Calculated properties

Within strained cells' levels (r2SCAN, without spin-orbit coupling), beta-GaS (space group P63/mmc) is found to have a deformation potential constant E_1 for electrons of 2.7 eV. Within strained cells' levels (r2SCAN, without spin-orbit coupling), Ag2In2GeS6 (space group Cc) is found to have a deformation potential constant E_1 for electrons of 1.2 eV. Bi2CuSe3Cl (space group C2/m) (temperature: 900, bands: hse06, carriers: electrons, doping: 19) was studied in strained cells' levels (r2SCAN, without spin-orbit coupling), where its deformation potential constant E_1 for electrons equals 2.3 eV. Sc2MoO6 (space group P321) (temperature: 900, bands: hse06, carriers: electrons, doping: 19) was studied in strained cells' levels (r2SCAN, without spin-orbit coupling), where its deformation potential constant E_1 for electrons equals 0.8 eV. BiSbTe3 (space group R3m) was studied in strained cells' levels (r2SCAN, without spin-orbit coupling), where its deformation potential constant E_1 for electrons equals 4.1 eV. Within strained cells' levels (r2SCAN, without spin-orbit coupling), SrZn2N2 (space group P-3m1) is found to have a deformation potential constant E_1 for electrons of 4.5 eV. Rb2CrO4 (space group Pnma) was studied in strained cells' levels (r2SCAN, without spin-orbit coupling), where its deformation potential constant E_1 for electrons equals 0.8 eV. GeSi7 (space group P-43m) was studied in strained cells' levels (r2SCAN, without spin-orbit coupling), where its deformation potential constant E_1 for electrons equals 2.9 eV. PbLu2Te4 (space group P2/m) was studied in strained cells' levels (r2SCAN, without spin-orbit coupling), where its deformation potential constant E_1 for electrons equals 1.9 eV. Cu2CdSiSe2S2 (space group C2) was studied in strained cells' levels (r2SCAN, without spin-orbit coupling), where its deformation potential constant E_1 for electrons equals 5.9 eV. NaInSn2 (space group P212121) (temperature: 300, bands: hse06, carriers: electrons, doping: 19) was studied in strained cells' levels (r2SCAN, without spin-orbit coupling), where its deformation potential constant E_1 for electrons equals 1.9 eV. Ca3SnSe4 (space group R-3m) (temperature: 600, bands: hse06, carriers: electrons, doping: 19) was studied in strained cells' levels (r2SCAN, without spin-orbit coupling), where its deformation potential constant E_1 for electrons equals 3.4 eV. Within strained cells' levels (r2SCAN, without spin-orbit coupling), K3SbSe4 (space group R3c) is found to have a deformation potential constant E_1 for electrons of 1.4 eV. Within strained cells' levels (r2SCAN, without spin-orbit coupling), IrSbTe (space group P213) is found to have a deformation potential constant E_1 for electrons of 1.2 eV. CuAuS (space group Cmcm) was studied in strained cells' levels (r2SCAN, without spin-orbit coupling), where its deformation potential constant E_1 for electrons equals 2.5 eV. Within strained cells' levels (r2SCAN, without spin-orbit coupling), AlTe (space group P63/mmc) is found to have a deformation potential constant E_1 for electrons of 3.9 eV. Within strained cells' levels (r2SCAN, without spin-orbit coupling), InSbSe3 (space group P21/m) is found to have a deformation potential constant E_1 for electrons of 1.9 eV. BaP2 (space group P21/c) was studied in strained cells' levels (r2SCAN, without spin-orbit coupling), where its deformation potential constant E_1 for electrons equals 2.7 eV. Within strained cells' levels (r2SCAN, without spin-orbit coupling), Ag2MgGeS4 (space group P-42m) is found to have a deformation potential constant E_1 for electrons of 2.5 eV. Ba3(AsO4)2 (space group R-3m) was studied in strained cells' levels (r2SCAN, without spin-orbit coupling), where its deformation potential constant E_1 for electrons equals 3.4 eV. CsZn4P3 (space group P4/mmm) was studied in strained cells' levels (r2SCAN, without spin-orbit coupling), where its deformation potential constant E_1 for electrons equals 6.1 eV. Within strained cells' levels (r2SCAN, without spin-orbit coupling), Be2SnGeP4 (space group I-4) is found to have a deformation potential constant E_1 for electrons of 1.6 eV. Mg8ZnN6 (space group P63/mcm) was studied in strained cells' levels (r2SCAN, without spin-orbit coupling), where its deformation potential constant E_1 for electrons equals 2.7 eV. KLiO (space group Cmce) (temperature: 300, bands: hse06, carriers: electrons, doping: 19) was studied in strained cells' levels (r2SCAN, without spin-orbit coupling), where its deformation potential constant E_1 for electrons equals 2.8 eV.